formula & space group & case & functional & remark & substitution energy [eV] \\
\hline
IrCo$_{5}$Al$_{2}$ & Amm2, orthorhombic & palladium-on-iridium substitution, 1 in every 4 substituted & PET-OMat-S (machine-learned potential) & - & -0.01 \\
SrCaMnSe$_{3}$ & Cmcm, orthorhombic & chlorine-on-selenium substitution (6-fold site), 1 in every 18 substituted & PBEsol & not the ground state & 0.28 \\
Sr$_{3}$Mg$_{2}$Cu$_{2}$As$_{4}$ & P$\bar{3}$m1, trigonal & calcium-on-magnesium substitution, 1 in every 8 substituted & PBEsol & - & -0.06 \\
Y$_{2}$BiO$_{2}$ & I4/mmm, tetragonal & nitrogen-on-oxygen substitution, 1 in every 10 substituted & r2SCAN+D3(BJ)-ATM & - & 4.32 \\
In5GaAs4Sb2 & Pmm2 & Sn substituting for In (site 1 of 5), 1 in 10 & r2SCAN & doubtful & 1.03 \\
Sr$_{2}$AlBiO$_{6}$ & P2$_{1}$/c, monoclinic & tin-on-aluminum substitution, 1 in every 4 substituted & SG4 & doubtful: it includes the strain energy of another functional's geometry & 2.98 \\
InGa$_{2}$AlAs$_{4}$ & P$\bar{4}$2m, tetragonal & lead-on-indium substitution, 1 in every 4 substituted & HSE06 & doubtful: it includes the strain energy of another functional's geometry & 1.93 \\
BiAlO$_{3}$ & P4mm, tetragonal & titanium-on-aluminum substitution, 1 in every 8 substituted & r2SCAN+D3(BJ)-ATM & - & 0.68 \\